{"compound": "monoclinic ZrO2", "space_group": "P21/c", "system": "(001) surface, 10.4 Å film", "method": "GGA-PBEsol", "ionization potential (IP) [eV]": 7.05}